DFT results

Crystal, System, Theory, Remark, Result
reaction CH3C(CH2)CH2* → tmm* + H* on Al-terminated NiAl(100), tmm: trimethylenemethane, r2SCAN+rVV10//rev-vdW-DF2, not checked against measurements, reaction energy for separately adsorbed reactants and products -0.78 eV
LaAlO3 (amorphous), "reaction La-O + HCl → La-Cl + H-O of one molecule with one La-O bond, at one 2.67 Å bond picked as typical, with the attacked La bonded to 7 O, and the leaving O to 1 Al and 3 La at angles of 100°, 102° and 103° to the bond", rev-vdW-DF2 on r2SCAN+rVV10 geometries, the same calculation in r2SCAN+rVV10 missed its lab check on reaction energies; a learned potential made the glass; other bonds change too; the search is unsure in glasses with a metal; the molecule falls apart with no barrier; includes a lasting rearrangement of the glass, ΔE_r with respect to the isolated gas molecule and the empty glass host (exothermic if < 0) 0.61 eV
IrF* → Ir* + F* on N-precovered Ir(111) (3.9 N/nm²), 1.03 nm² cell, RPBE//rev-vdW-DF2, this method puts whole depositions too far uphill, reaction energy for separately adsorbed reactants and products 1.19 eV
Ge(111) terminated with one H per outermost Ge atom, "etch step (*Ge)2GeI2 → the surface without it + GeI2(g) (GeI2 leaving; once the site has reacted with 1 HI), 1.25 nm² cell", rev-vdW-DF2//r2SCAN+rVV10, not checked against measurements; the product is barely a minimum, reaction energy with the adsorbed products as the final state 0.91 eV
the reaction Zr(CH3CH(CH2)CH3)Cl3* → Zr(CH3C(CH2)CH3)Cl3* + H* on Al-terminated D023-ZrAl3(110), -, rev-vdW-DF2, this method puts whole depositions too far uphill, reaction energy for separately adsorbed reactants and products 0.04 eV
amorphous Si28B24N54C8H10 cell representing SiBCN with 8 at.% H, "reaction B-N + HBr → B-Br + H-N of one molecule with one B-N bond, at one 1.47 Å bond picked for a low product, with the attacked B bonded to 3 N, and the leaving N to 3 B at angles of 96° and 118° to the bond", r2SCAN+rVV10, this method missed its lab check on reaction energies; the glass is a bond-switching model; this glass's gap and easiest reactions may be those of defects; the attacked bond doesn't fully break, ΔE_r with respect to the isolated gas molecule and the empty glass host (exothermic if < 0) -1.95 eV
bare (111) facet of bixbyite-structured Y2O3, "ligand transfer O* + PCl3 → O-PCl2* + Cl*, which hands Cl to a top Y atom (originally bonded to 5 O), 1.94 nm² cell", r2SCAN+rVV10, not checked against measurements; the ligand ends on another atom, "energy change from the separated reactants to the product -3.71 eV; reaction energy from the separated reactants to the product, at the best site found -4.17 eV"
the reaction Hf(NH2)Br3* → Hf(NH)Br3* + H* on Hf/N-terminated HfN(100), -, optB88-vdW//rev-vdW-DF2, this method puts whole depositions too far uphill, reaction energy for separately adsorbed reactants and products -0.40 eV
splitting of Mo(PF3)6* into Mo(PF3)5* and PF3* on the (110) face of molybdenum with preadsorbed iodine at 3.4 × 10¹⁴ cm⁻², 1.75 nm² cell, optB88-vdW//rev-vdW-DF2, this method puts whole depositions too far uphill; a ligand is bound by another atom than usual; an adsorbed state may be short-lived, reaction energy for separately adsorbed reactants and products -1.68 eV
fluorinated TiO2(101) (anatase) bearing 5.2 terminal F/nm² and 5.2 bridging F/nm², "etch step *TiF + *O + HF(g) + HF(g) → *TiF-F + *O-H + HF(g), where F is shared with Ti (HF splitting its H-F bond over TiF and O, with a second HF as the proton's relay), at a site with one Ti that starts bonded to O at 1.86, O at 1.93, O at 1.93, O at 1.96, O at 2.00 and F at 1.98 Å, 1.16 nm² cell", rev-vdW-DF2//r2SCAN+rVV10, not checked against measurements; an adsorbed atom ends beneath the surface, "ΔE_rxn (separated reactants → separated products, best site found) 0.45 eV"
Si(110) with a single hydrogen atom chemisorbed on each first-layer silicon atom, "etch step (*Si)SiF3 → *SiF + SiF2(g) (SiF2 leaving; once the site has reacted with 2 HF), 1.25 nm² cell", HSE06-D3(BJ)//r2SCAN+rVV10, not checked against measurements; may include the relief of strain in an etched pit, "ΔE (adsorbed products, before desorption) 0.75 eV"
H2_ads + Cl_ads -> HCl_ads + H_ads on Ni2Al3(10-11) (Al-terminated), -, r2SCAN+rVV10//rev-vdW-DF2, not checked against measurements, reaction energy for separately adsorbed reactants and products 1.46 eV
a-Si3N4 surface at coverages of 4.3 nm⁻² for NH2 and 4.3 nm⁻² for NH, "etch step (*N)3SiF + HF(g) → (*N)2SiF2 + *NH (HF breaking the Si-N back bond, with a neighbouring group of the surface as the proton's relay), at the Si that starts bonded to F at 1.60, N at 1.73, N at 1.76 and N at 1.78 Å, whose 1.78 Å bond breaks, 1.16 nm² cell", HSE06-D3(BJ)//r2SCAN+rVV10, "not checked against measurements; its edge-sharing tetrahedra may be unusually reactive; one patch of a glass that a learned potential made; one site of one small amorphous model; the surface is metastable, as it has a lower form", E_rxn (product minus isolated reactants) -1.93 eV
"splitting of adsorbed SiH2N(C(CH3)(NCH3))(CH3) into surface-bound SiH2 and N,N'-dimethylacetamidinate fragments on the CoSi2(110) face terminated by both cobalt and silicon", "Me-amd: N,N'-dimethylacetamidinate", rev-vdW-DF2, not checked against measurements, reaction energy for separately adsorbed reactants and products -0.15 eV
(10-10) surface of ruthenium carrying 1.1 Cl per nm² on the terrace, "etch step *RuCl3 + *Cl → RuCl4(g) (the Ru is an adatom, and takes Cl from the terrace), 0.92 nm² cell", RPBE//r2SCAN+rVV10, not checked against measurements; its electronic state is in doubt; r2SCAN+rVV10's magnetism here may be an artefact, reaction energy with the adsorbed products as the final state 0.56 eV
Al2SiO5 (amorphous), "reaction Al-O + HBr → Al-Br + H-O of one molecule with one Al-O bond, mean over 3 typical bonds", r2SCAN on r2SCAN+rVV10 geometries, the same calculation in r2SCAN+rVV10 missed its lab check on reaction energies; a learned potential made the glass; the search is unsure in glasses with a metal; many such bonds gave no path; at some sites the attacked bond doesn't fully break; at some sites the search may have missed a lower form, ΔE_r with respect to the isolated gas molecule and the empty glass host (exothermic if < 0) 1.62 eV
"BPSG (Si28B6P4O75 model, Si:B:P = 14:3:2)", "reaction B-O + HBr → B-Br + H-O of one molecule with one B-O bond, at one 1.38 Å bond picked for a low transition state, with the attacked B bonded to 3 O, and the leaving O to 1 B and 1 Si at an angle of 127° to the bond", rev-vdW-DF2 on r2SCAN+rVV10 geometries, the same calculation in r2SCAN+rVV10 missed its lab check on reaction energies; the glass is a bond-switching model, ΔE_r with respect to the isolated gas molecule and the empty glass host (exothermic if < 0) 0.13 eV
the reaction SiI* + H* → HI* + Si* on Si-terminated NiSi2(111) precovered with 15.6 Si per nm², 1.15 nm² cell, RPBE//rev-vdW-DF2, not checked against measurements; the surface itself rearranges; an adsorbed state may be short-lived, reaction energy for separately adsorbed reactants and products 1.28 eV
reaction Mo((CH3)3CN)2(NH)* → Mo((CH3)3CNH)((CH3)3CN)N* on Mo/N-terminated β-Mo2N(001), -, rev-vdW-DF2, this method puts whole depositions too far uphill, reaction energy for separately adsorbed reactants and products 0.16 eV
decomposition of adsorbed CH3C into adsorbed CH3 and adsorbed C on Al/Cu-terminated θ-CuAl2(101), -, rev-vdW-DF2, not checked against measurements; the surface itself rearranges, reaction energy for separately adsorbed reactants and products 0.03 eV
step in which adsorbed CH3CH and adsorbed O react to give adsorbed CH2CH and adsorbed OH on Rh(100), -, optB88-vdW//rev-vdW-DF2, not checked against measurements, reaction energy for separately adsorbed reactants and products -0.33 eV
*CH3NC(CH3)O → *CH3C(O)NCH2 + *H over Co(0001), -, RPBE//rev-vdW-DF2, not checked against measurements, reaction energy for separately adsorbed reactants and products 0.21 eV
CH2N* → HCN* + H* on Ru/Si-terminated RuSi(110) (CsCl-type) with 14.4 Si per nm² already adsorbed, 0.97 nm² cell, rev-vdW-DF2, not checked against measurements; the surface itself rearranges, reaction energy for separately adsorbed reactants and products 0.76 eV
the reaction SiF3I* → SiF2I* + F* on Ni/Si-terminated NiSi(010) (axes b < a < c), -, r2SCAN+rVV10//rev-vdW-DF2, not checked against measurements, reaction energy for separately adsorbed reactants and products -1.21 eV
elementary step SiF2I2* → SiFI2* + F* at the Si/Ti-terminated (0001) surface of Ti5Si3, -, r2SCAN+rVV10//rev-vdW-DF2, "not checked against measurements; run without spin, with rev-vdW-DF2's change with spin added; the program warned about an electronic state; an adsorbate has partly split", reaction energy for separately adsorbed reactants and products -1.67 eV
Nb2O5 (amorphous), "reaction Nb-O + H2S → Nb-SH + H-O of one molecule with one Nb-O bond, lowest found in a search over such bonds", rev-vdW-DF2 on r2SCAN+rVV10 geometries, the same calculation in r2SCAN+rVV10 missed its lab check on reaction energies; a learned potential made the glass; the search is unsure in glasses with a metal; the attacked bond doesn't fully break, ΔE_r with respect to the isolated gas molecule and the empty glass host (exothermic if < 0) -0.54 eV
SiO2 in a low-density amorphous state, "reaction Si-O + HCl → Si-Cl + H-O of one molecule with one Si-O bond, at one 1.62 Å bond picked for a low transition state, with the attacked Si bonded to 4 O, and the leaving O to 2 Si at an angle of 123° to the bond", rev-vdW-DF2 on r2SCAN+rVV10 geometries, the same calculation in r2SCAN+rVV10 missed its lab check on reaction energies; the glass is a bond-switching model; the attacked bond doesn't fully break, ΔE_r with respect to the isolated gas molecule and the empty glass host (exothermic if < 0) 0.42 eV
reaction Hf(N(CH3)2)4* → Hf(CH3NCH2)(N(CH3)2)3* + H* on Si-terminated HfSi(210) (axes b < c < a), -, RPBE//rev-vdW-DF2, this method puts whole depositions too far uphill, reaction energy for separately adsorbed reactants and products -0.02 eV
fragmentation of surface-bound Mo(C6H6)2 into surface-bound Mo(C6H6) and C6H6 on the silicon-terminated (10-11) face of MoSi2 in its hexagonal form, -, optB88-vdW//rev-vdW-DF2, this method puts whole depositions too far uphill, reaction energy for separately adsorbed reactants and products -2.12 eV
otherwise clean Si(001)-(2×1) with a Ge top layer, "reaction AsH2* → AsH* + H* (decomposition of an adsorbed fragment; the group's H moves to a surface Ge atom that is two bonds from its site, and its As atom bonds to a surface Ge atom that is two bonds from its site) at the two atoms of one dimer (Ge-AsH2 and Ge-H), 2.36 nm² cell", RPBE//r2SCAN+rVV10, "not checked against measurements; a bare dimer is flat rather than buckled in some state; a state with two lone dangling bonds may have a lower, spin-polarized form", energy of the products relative to the reactants 0.38 eV
reaction HI* + O* → OH* + I* on Si-terminated ZrSi2(021) (axes c < a < b), -, optB88-vdW//rev-vdW-DF2, not checked against measurements, reaction energy for separately adsorbed reactants and products -1.25 eV
SiH2Cl2* → SiH2Cl* + Cl* on Co/Si-terminated CoSi(100) with 3.4 preadsorbed CH2CHCH2 per nm², 1.17 nm² cell, RPBE//rev-vdW-DF2, "not checked against measurements; the layer rearranges into a higher form than its reference, and a lower one may exist; an adsorbed state may be short-lived; it may split as it lands", reaction energy for separately adsorbed reactants and products -0.43 eV